Computed values

Sn8Cd3Be4IrP16 (space group I-4, no. 82)
functional: r2SCAN meta-GGA
bulk modulus B_0: 73 GPa

skutterudite cobalt triphosphide
functional: r2SCAN meta-GGA
bulk modulus B_0: 158 GPa
measured: bulk modulus = 152 GPa (skutterudite)